First-principles data

Crystal & Space group & Theory & Result \\
\hline
tetragonal CsCl$_2$F & P4/mmm, tetragonal & r²SCAN+rVV10 & elongation of the equilibrium shape 1.19; flatness of the equilibrium shape 1; share of the equilibrium shape on its main form of face 49 %; mean surface energy of the equilibrium shape 0.19 J/m²; formation energy of a 5 nm particle -1.573 eV per atom; sphericity of the equilibrium shape 0.90 \\
tetragonal MnTa$_2$ & I4/mmm, tetragonal & r2SCAN meta-GGA & elongation of the equilibrium shape 1; flatness of the equilibrium shape 1.02; share of the equilibrium shape on its main form of face 36 %; mean surface energy of the equilibrium shape 3.085 J/m²; formation energy of a 5 nm particle 0.299 eV per atom; sphericity of the equilibrium shape 0.96 \\
hexagonal Sc$_3$NaSe$_4$ & P6$_3$/mmc, hexagonal & r²SCAN+rVV10 & elongation of the equilibrium shape 1; flatness of the equilibrium shape 1.26; mean surface energy of the equilibrium shape 0.828 J/m²; formation energy of a 5 nm particle -1.692 eV per atom; sphericity of the equilibrium shape 0.95 \\
tetragonal Sn$_2$ZnMgAs$_4$ & I$\bar{4}$, tetragonal & r²SCAN+rVV10 & elongation of the equilibrium shape 1.04; flatness of the equilibrium shape 1; share of the equilibrium shape on its main form of face 32 %; mean surface energy of the equilibrium shape 0.815 J/m²; formation energy of a 5 nm particle -0.151 eV per atom; sphericity of the equilibrium shape 0.96 \\
rhombohedral Hf$_3$Y$_5$N$_8$ & R$\bar{3}$m, rhombohedral & r2SCAN meta-GGA & elongation of the equilibrium shape 1.01; flatness of the equilibrium shape 1; share of the equilibrium shape on its main form of face 100 %; mean surface energy of the equilibrium shape 1.345 J/m²; formation energy of a 5 nm particle -1.807 eV per atom; sphericity of the equilibrium shape 0.81 \\
Sr2FeO3 & Immm & r2SCAN meta-GGA & elongation of the equilibrium shape 1.02; flatness of the equilibrium shape 1.11; share of the equilibrium shape on its main form of face 36 %; mean surface energy of the equilibrium shape 0.823 J/m²; formation energy of a 5 nm particle -2.390 eV per atom; sphericity of the equilibrium shape 0.87 \\
orthorhombic FeMnZr & Amm2, orthorhombic & r2SCAN meta-GGA & elongation of the equilibrium shape 1.01; flatness of the equilibrium shape 1.04; mean surface energy of the equilibrium shape 2.12 J/m²; formation energy of a 5 nm particle 0.114 eV per atom; sphericity of the equilibrium shape 0.97 \\
Ti3GaC2 & P63/mmc & r2SCAN meta-GGA & elongation of the equilibrium shape 1.14; flatness of the equilibrium shape 1; share of the equilibrium shape on its main form of face 44 %; mean surface energy of the equilibrium shape 2.27 J/m²; formation energy of a 5 nm particle -0.693 eV per atom; sphericity of the equilibrium shape 0.91 \\